Simulation summary

With DFT-r2SCAN, we obtain for La3SbO3 (C2/m) (300 K) an upper cut-off frequency enclosing 50% of the integrated spectral thermal conductivity κ(ω) for 100 nm grains of 58 1/cm and an upper cut-off frequency enclosing 90% of the integrated spectral thermal conductivity κ(ω) for 100 nm grains of 150 1/cm.